optB86b-vdW on r2SCAN geometries run on cubic gold (Au) in No. 225, Al diffusing by the vacancy mechanism, substitutional on the Au site, paired with V_Au (remark: not checked against measurements) finished: E_m (3D) = 0.34 eV, maximum saddle-point energy of the dopant-moving jumps, with the lowest dopant–vacancy pair as zero = 0.36 eV, solute–vacancy binding energy (positive = attractive) = 0.04 eV
r²SCAN run on non-crystalline In-Zn oxide of metal composition In:Zn = 1:1, In atom (neighbours O at 2.05, 2.13 and 2.21 Å; nearest metal Zn at 2.95 Å; 2.86 Å from the defect) with the most spin in its sphere at an O vacancy holding one H (charge 0; as H on metal; the missing O was bonded to 2 In and 1 Zn; nearest metals Zn at 1.9 Å, In at 2.1 Å, In at 2.9 Å, In at 3.2 Å and In at 3.4 Å) (remark: a learned potential made the glass; it may ionize in a larger cell; this form is never the stable one in HSE06) finished: atomic s spin population ρ_s in the PAW sphere = 0.219 electrons, on-site p spin magnetisation within the PAW radius = 0.096 electrons, d-orbital spin population in the atom's PAW sphere = -0.008 electrons
HSE06 on r2SCAN geometries run on amorphous phase of In-Ga-Zn-O with 4:1:1 cation stoichiometry, In atom (bonded to 5 O; 3.76 Å from the defect) at an O vacancy holding one H (charge -1; as H on metal; the missing O was bonded to 4 In; nearest metals In at 1.8 Å, In at 2.1 Å, In at 2.5 Å, In at 2.5 Å and Ga at 3.4 Å) (remark: such values missed their lab check, which had only other elements; a learned potential made the glass; it may ionize in a larger cell; metals trap two of the electrons, and in HSE06 such forms are almost never as stable as charge +1) finished: C_Q (e²qQ/h) of ¹¹⁵In = 253 MHz
r2SCAN-D4//ωB97X-D3(BJ) run on gas-phase oxidative addition Ru(C2H5)Cp(CO) + PH3 → RuH(C2H5)(PH2)Cp(CO) (remark: the same calculation in ωB97M-V missed its lab check on transition metals' reaction enthalpies) finished: reaction enthalpy ΔH_r (298 K) = -46.9 kJ mol⁻¹
r²SCAN run on hexagonal molybdenum disilicide (MoSi₂) in No. 180, cleavage fracture on (10-11) planes, C40-type, cleavage dividing a single atomic layer between the two surfaces, both faces Si-terminated (remark: not checked against measurements; r2SCAN probably overstates the clean faces' magnetism; treated as a metal, though r2SCAN gives it a small gap; this cut was chosen for its relaxed work, and a flat one may break fewer bonds) finished: ideal work of separation W_sep to create two unrelaxed surfaces = 4.77 J/m^2, σ_max of the rigid traction–separation curve = 36.2 GPa, separation δ at maximum traction = 0.55 Å, rigid W_sep per broken bond = 0.52 eV
ωB97X-D3(BJ) run on gas-phase ligand exchange Cu(hfac)(vtms) + BH3 → CuH(vtms) + BH2OC(CF3)(CHC(CF3)(O)), hfac: hexafluoroacetylacetonate, vtms: vinyltrimethylsilane, SiC5H12 finished: Cu–O bond distance (reacting bond, first reactant) = 1.97 Å, Mayer bond order of the reacting Cu-O bond in the first reactant = 0.84, Hirshfeld atomic charge on copper in reactant 1 = 0.46 e, d(B–H) of the reacting bond in the second reactant = 1.20 Å, Mayer bond order in reactant 2 of the B–H bond involved in the reaction = 0.98, net atomic charge of B in the second reactant from Hirshfeld analysis = 0.18 e
LAK on r2SCAN geometries run on amorphous phase of In-Ga-Zn-O with 2:1:2 cation stoichiometry, Zn atom (bonded to 5 O; 3.19 Å from the defect) at interstitial H (charge -1; as a hydroxyl; nearest metals Zn at 2.5 Å, In at 2.8 Å, In at 3.0 Å, In at 3.1 Å and Zn at 3.2 Å) (remark: such values missed their lab check; a learned potential made the glass; metals trap two of the electrons, and in HSE06 such forms are almost never as stable as charge +1) finished: nuclear quadrupole coupling constant C_Q of ⁶⁷Zn = 22.4 MHz
PBE0-D3(BJ)/SMD//B3LYP-D4 run on H₃PO₄-induced splitting of Si(OH)₃-OSiH₃ (SiO₂ model cluster) at its Si–O bond under aqueous conditions, no further explicit waters, etchant at 1 mol/L, associative path (remark: this method missed its lab check; the change with temperature is unreliable) finished: lg(k/s⁻¹) per bond from Eyring theory at 80 °C and c(etchant) = 1 mol/L = 0.2, lg(k/s⁻¹) per bond from Eyring theory at 160 °C and c(etchant) = 1 mol/L = 0.7
transition-state theory on r2SCAN+rVV10 with PBEsol's prefactor run on lone Ir adatom at a square-microfaceted A step on Pt(111) (remark: this method missed its lab check on barriers; functionals disagree on its spin; the slab's magnetism may be an artefact) finished: hopping rate per path along the step edge, at its foot, at 25 °C = 8.4e-06 s⁻¹, hopping rate per path along the step edge, at its foot, at 100 °C = 0.029 s⁻¹, hopping rate per path along the step edge, at its foot, at 250 °C = 320 s⁻¹, hopping rate per path along the step edge, at its foot, at 400 °C = 55000 s⁻¹
HSE run on HfSiO4 in I41/amd, B on Si's site next to P on Si's site, in its lowest form at each charge (remark: the pair may not be bound; not checked against measurements) finished: (-2/0) transition level above the valence band = 6.00 eV, pressure coefficient of ε(0/-2) − E_V = 25 meV/GPa, pressure coefficient of the (0/-2) transition level relative to the conduction band, as depth below the CBM = 0 meV/GPa
BEEF-vdW on rescaled rev-vdW-DF2 geometries run on O diffusing outward at the Ru(10-11) surface, least strongly bound atom of the O adlayer (10.6 nm⁻², 7 per cell), from its lowest-energy site within 2.15 Å below the surface to its lowest-energy adsorption site, other adatoms remaining on the surface (remark: not checked against measurements; a host atom moved far off its site) finished: overall activation barrier E_a (not ZPE-corrected) = 0.30 eV
ωB97X-D3(BJ) run on exit-channel complex of the protolysis SiH₃N(CH₃)₂(g) + CH₃C(O)OH(g) → SiH₃OC(CH₃)(O)(g) + HN(CH₃)₂(g), spin multiplicity 1 finished: S − ΣS(free reactants) at 298 K, 1 bar = -177.4 J/(mol K), sum of Hirshfeld atomic charges Σq over the fragment from reactant 1 = 0.14 e